Calculated properties

cotunnite HfO$_{2}$ in Pnma, Li$_\text{Hf}$ center, sublattice concentration 1/8 by GGA-PBEsol -> net spin magnetic moment per cell 2.983 Bohr magnetons, highest spin moment of any atom 0.469 Bohr magnetons
Cu$_{2}$CdSnTe$_{4}$ in I-42m, W$_\text{Cd}$ center, sublattice concentration 1/4 by GGA-PBEsol (remark: doubtful: the moment doesn't fit the electron count, so bands are partly filled on this k-mesh) -> net spin magnetic moment per cell 0.910 Bohr magnetons, highest spin moment of any atom 0.527 Bohr magnetons